DFT results

compound & space group & functional & plasma frequency ω_p of the free electrons [eV] \\
\hline
TiSnSb & Fddd & r2SCAN, from the optical spectrum & 3.28 \\